Crystal & Case & Theory & Remark & Result \\
\hline
reaction in which aqueous acid, as H3O⁺, hydrolyzes the Zr–N bond of a Zr(OH)3-NHZr(OH)3 cluster mimicking an oxidized zirconium nitride surface & 3 further explicit waters, etchant at 1 mol/L, hydrolysis & PBE0-D3(BJ)/SMD//B3LYP-D4 & this method missed its lab check; the change with temperature is unreliable; rough, as its top isn't a saddle; the metal has fewer neighbors than in many solids, so may react far more easily than its film; the metal may hold too few waters; ωB97M-V's barriers on metals are below measured ones; forms with a further bridge, which can be much lower, were left out & log10 of the Eyring rate per bond in s⁻¹ (80 °C, 1 mol/L of etchant) 5.9; log10 of the Eyring rate per bond in s⁻¹ (160 °C, 1 mol/L of etchant) 7.3 \\
cleavage of the In–O bond by HCl in water for the In(OH)F(H2O)-OIn(OH)2(H2O) cluster model of In2O3 & 3 further explicit waters, etchant at 1 mol/L, its parts already together, a path on which the metal first binds the new group & LC-ωPBE-D3(BJ)/SMD//B3LYP-D4 & this method missed its lab check; the change with temperature is unreliable; the metal has fewer neighbors than in many solids, so may react far more easily than its film; the metal may hold too few waters; ωB97M-V's barriers on metals are below measured ones; forms with a further bridge, which can be much lower, were left out & log10 of the Eyring rate per bond in s⁻¹ (80 °C, 1 mol/L of preassociated etchant) 6.4 \\
the aqueous cleavage of the Si-O bond of Si(OSiH3)2(OH)-OSiH3 (a cluster model of SiO2) by acetic acid & 3 further explicit waters, etchant at 1 mol/L, associative path & r²SCAN-D4/SMD//B3LYP-D4 & this method missed its lab check; the change with temperature is unreliable & log10 of the Eyring rate per bond in s⁻¹ (80 °C, 1 mol/L of etchant) -0.4 \\
aqueous cleavage of the Si-Si bond of SiH(OSiH3)(SiH3)-SiH3 (a cluster model of silicon's native oxide) by water & 3 further explicit waters, in pure water, associative path & r²SCAN-D4/SMD//B3LYP-D4 & this method missed its lab check; the change with temperature is unreliable & log10 of the Eyring rate per bond in s⁻¹ (80 °C, in pure water) -3.7; log10 of the Eyring rate per bond in s⁻¹ (160 °C, in pure water) -2.2 \\
HF-promoted aqueous-phase hydrolysis of the Si-O linkage in the Si(OSiH3)2F-OSiH3 cluster representing SiO2 & 3 further explicit waters, etchant at 1 mol/L, associative path & r²SCAN-D4/SMD//B3LYP-D4 & this method missed its lab check; the change with temperature is unreliable & log10 of the Eyring rate per bond in s⁻¹ (80 °C, 1 mol/L of etchant) 2.5 \\
F⁻-mediated splitting of Hf(OH)3-OHf(OH)3 (HfO2 model cluster) at its Hf–O bond under aqueous conditions & 1 further explicit water, etchant at 1 mol/L, a path on which the metal first binds the new group & LC-ωPBE-D3(BJ)/SMD//B3LYP-D4 & this method missed its lab check; the change with temperature is unreliable; the metal has fewer neighbors than in many solids, so may react far more easily than its film; the metal may hold too few waters; with so few waters the separated reactants lie too high, so the etchant seems too reactive; ωB97M-V's barriers on metals are below measured ones; forms with a further bridge, which can be much lower, were left out & log10 of the Eyring rate per bond in s⁻¹ (80 °C, 1 mol/L of etchant) 3.2 \\
F⁻-mediated splitting of VO(OH)2-OVO(OH)2 (V2O5 model cluster) at its V–O bond under aqueous conditions & 3 further explicit waters, etchant at 1 mol/L, a path on which the metal first binds the new group & PBE0-D3(BJ)/SMD//B3LYP-D4 & this method missed its lab check; the change with temperature is unreliable; the metal has fewer neighbors than in many solids, so may react far more easily than its film; the metal may hold too few waters; ωB97M-V's barriers on metals are below measured ones; forms with a further bridge, which can be much lower, were left out & log10 of the Eyring rate per bond in s⁻¹ (80 °C, 1 mol/L of etchant) 6.0 \\
rupture of the Si–F bond in Si(OH)F2-F by hydrolysis in aqueous medium with HF as promoter & 3 further explicit waters, etchant at 1 mol/L, associative path & DLPNO-CCSD(T)/CBS//B3LYP-D4 plus ωB97M-V/SMD solvation & this method missed its lab check; the change with temperature is unreliable & log10 of the Eyring rate per bond in s⁻¹ (80 °C, 1 mol/L of etchant) 1.9 \\
the aqueous cleavage of the Si-Si bond of SiH2F-SiH3 (a cluster model of silicon) by water & 3 further explicit waters, in pure water, associative path & ωB97M-V/C-PCM//B3LYP-D4 & this method missed its lab check; the change with temperature is unreliable; the vibrations don't confirm a saddle & log10 of the Eyring rate per bond in s⁻¹ (80 °C, in pure water) -3.6; log10 of the Eyring rate per bond in s⁻¹ (160 °C, in pure water) -2.0 \\
the aqueous cleavage of the Si-N bond of Si(NHSiH3)2(OH)-NHSiH3 (a cluster model of silicon nitride) by OH⁻ with N(CH3)4⁺ & 3 further explicit waters, etchant at 1 mol/L, its parts already together, associative path & ωB97M-V/C-PCM//B3LYP-D4 & this method missed its lab check; the change with temperature is unreliable; ωB97M-V's Si-N barriers are far below those from measured etch rates & log10 of the Eyring rate per bond in s⁻¹ (80 °C, 1 mol/L of preassociated etchant) 3.0 \\
the aqueous cleavage of the Si-Ge bond of SiH2(OH)-Ge(SiH3)3 (a cluster model of SiGe) by water & 3 further explicit waters, in pure water, associative path & LC-ωPBE-D3(BJ)/SMD//B3LYP-D4 & this method missed its lab check; the change with temperature is unreliable; ωB97M-V's barriers for Ge and SiGe are far above those from measured etch rates & log10 of the Eyring rate per bond in s⁻¹ (80 °C, in pure water) 0.7; log10 of the Eyring rate per bond in s⁻¹ (160 °C, in pure water) 1.6 \\
the aqueous cleavage of the P-O bond of PO(OH)2-OPO(OH)2 (a cluster model of phosphosilicate glass) by HF with H3O⁺ & 3 further explicit waters, etchant at 1 mol/L, its parts already together, associative path & LC-ωPBE-D3(BJ)/SMD//B3LYP-D4 & this method missed its lab check; the change with temperature is unreliable & log10 of the Eyring rate per bond in s⁻¹ (80 °C, 1 mol/L of preassociated etchant) 1.6 \\